Computed values

| compound | symmetry | case | method | result |
|---|---|---|---|---|
| ScRu2GeP | I4mm | - | r2SCAN | volume 16 Å³/atom |
| tetragonal Fr2NbOF5 | I4mm | [100] axis strained uniaxially by -4.5% | r2SCAN | calculated band gap 5.0 eV |